Computed values

| Crystal | Space group | Functional | Softest optical mode frequency at q = 0 (negative if unstable) [cm^-1] |
|---|---|---|---|
| TiTaW$_{6}$ | #47 | EAM (force field) | 110.2 |